Simulation summary

clean (110) surface of molybdenum, band of the antisymmetric C-H stretch of CH3 bonded to C (mixed with the antisymmetric C-H stretch of CH2 bonded to C and Zn; the 2nd highest in wavenumber of 3 such; one mode per cell) at the reacting site after the step ZnEt2 → ZnEt* + Et*, in-plane cell area of 1.1 nm² / r2SCAN+rVV10 (remark: such values missed their lab check in r2SCAN+rVV10; the product may have lower forms) / harmonic wavenumber: 3061 1/cm / anharmonic wavenumber ν̃_anh (Morse approximation): 2929 1/cm / harmonic frequency with H replaced by D: 2264 1/cm